Computed values

wurtzite AlN (P63mc), Sc on Al's site next to interstitial N, charge +2, spin 1/2, about Cs symmetry, nucleus: N with 1 N at 1.18 Å, 1 Al at 1.93 Å and 1 Sc at 2.34 Å, part of the defect and with the most spin, mean of 2 alike
functional: PBEsol on HSE06 geometries
¹⁴N isotropic hyperfine coupling constant: 9.62 MHz
nitrogen-14 anisotropic hyperfine parameter (A∥ − a)/2: 19.9 MHz
¹⁴N nuclear quadrupole coupling constant: 4.26 MHz
Voronoi spin population of the atom: 0.368 electrons

h-BN, Al_B–B_N, at the measured lattice, charge -1, spin 1/2, about Cs symmetry, nucleus: N with 3 B at 1.42 to 1.53 Å, 2.62 Å from the atom with the most spin, mean of 2 alike
functional: hybrid DFT (HSE06)
¹⁴N isotropic hyperfine coupling constant: 6.55 MHz
nitrogen-14 anisotropic hyperfine parameter (A∥ − a)/2: 1.36 MHz
¹⁴N nuclear quadrupole coupling constant: -0.80 MHz
quadrupolar asymmetry parameter η_Q: 0.43
Voronoi spin population of the atom: 0.024 electrons
s contribution to the site's PAW-sphere spin magnetisation: 0.002 electrons

hexagonal GaN, Mg_Ga–P_N, charge 0, spin 1/2, about C3v symmetry, nucleus: N with 4 Ga at 1.95 to 1.96 Å, 3.26 Å from the atom with the most spin, mean of 3 alike
functional: DD-PBE0 on HSE06 geometries
¹⁴N isotropic hyperfine coupling constant: 4.79 MHz
nitrogen-14 anisotropic hyperfine parameter (A∥ − a)/2: 2.54 MHz
¹⁴N nuclear quadrupole coupling constant: 0.36 MHz
Voronoi spin population of the atom: 0.047 electrons